r²SCAN on r²SCAN+rVV10 geometries gives a surface C atom (bonded to 3 H; 1.0 Å below the adsorbate-free surface's top heavy atom) beside reacted OH (bonded to the surface, from which CH3 came loose) on amorphous SiO2 with 4.1 Si-CH3 per nm² (coverage 0.69 per nm²) (remark: one small patch, and a learned potential made the glass; other products may be lower) a Bader charge on C in the ground state of -0.17 e and a ground-state local spin moment of C of 0.48 μ_B.

r²SCAN on r²SCAN+rVV10 geometries gives a C atom (bonded to 3 H and Al; one of 2 alike) of intact adsorbed AlMe2(OiPr) on O-covered Mo(110) (0.50 ML, threefold sites, 2×1) (coverage 0.89 per nm²) (remark: at best metastable, as a reacted form is lower; the hole is probably overscreened in this small cell) a QTAIM charge of C in the presence of the core hole, including the hole's charge of -1.35 e and a core-hole-induced increase in the adsorbate's Bader electron count (overestimates CT) of 0.25.

r²SCAN on r²SCAN+rVV10 geometries gives a C atom (bonded to 3 H and N; C-N 1.47 Å; one of 5 alike) of intact adsorbed ZrCp(NMe2)3 on bare α-Al2O3(0001) (coverage 0.73 per nm²) (remark: partly dissociated, with a bond stretched by over 18%; at best metastable, as a reacted form is lower) a Bader charge on C in the ground state of 0.30 e, a QTAIM charge of C in the presence of the core hole, including the hole's charge of -0.80 e, a core-hole-induced increase in the adsorbate's Bader electron count (overestimates CT) of 0.12 and a range (max − min) of C 1s shifts over like atoms in the initial-state approximation of 0.32 eV.

r²SCAN on r²SCAN+rVV10 geometries predicts that a C atom (bonded to 3 H and Si; one of 3 alike) of intact adsorbed SiMe3F on clean Ru(0001) (coverage 0.99 per nm²) (remark: at best metastable, as a reacted form is lower) has a Bader charge on C in the ground state of -0.82 e, a QTAIM charge of C in the presence of the core hole, including the hole's charge of -1.46 e, a core-hole-induced increase in the adsorbate's Bader electron count (overestimates CT) of 0.28 and a range (max − min) of C 1s shifts over like atoms in the initial-state approximation of 0.05 eV.

r²SCAN on r²SCAN+rVV10 geometries predicts that a C atom (bonded to 2 H, C and Ga) of intact adsorbed GaEt3 on bare TiN(100) (coverage 0.86 per nm²) has a Bader charge on C in the ground state of -0.33 e.

r²SCAN on r²SCAN+rVV10 geometries gives a C atom (in C6H16HfN2; bonded to 3 H and N; one of 2 alike) of the adsorbed product of the step O-H* + O-Hf(NEtMe)3* → (O)2Hf(NEtMe)2* + HNEtMe (earlier: Hf(NEtMe)4 binds at O-H and loses NEtMe as HNEtMe) on hydroxylated monoclinic HfO2 (001) facet with 7.6 μ-OH groups per nm² (coverage 0.95 per nm²) (remark: the product may have lower forms) a Bader charge on C in the ground state of 0.37 e, a QTAIM charge of C in the presence of the core hole, including the hole's charge of -0.77 e, a core-hole-induced increase in the adsorbate's Bader electron count (overestimates CT) of 0.17 and a range (max − min) of C 1s shifts over like atoms in the initial-state approximation of 0.08 eV.